Simulation summary

isolated W adatom on W(110) with 0.25 ML of Ga substituted into the surface layer by r2SCAN+rVV10 (remark: the added element's arrangement is assumed) => d_min(adatom–W) at the lowest-energy adsorption site 2.45 angstrom, adsorption height at the most stable site, measured from the clean surface's topmost atom 1.52 angstrom, Bader charge at the most stable site -0.18 e, abs(m_s) of the adatom from Hirshfeld partitioning, lowest-energy adsorption site 0.00 μ_B